DFT results

[AM05] orthorhombic TiAgB (Cmcm), -1.2% biaxial strain in the (100) plane: computed bandgap = 0.0 eV
[r2SCAN] monoclinic ordered Y2Hf0.5Zr0.5Zn3 (C2/m): average distance between Zr and its 8 nearest neighbours = 3.022 Å, average distance between Hf and its 8 nearest neighbours = 2.973 Å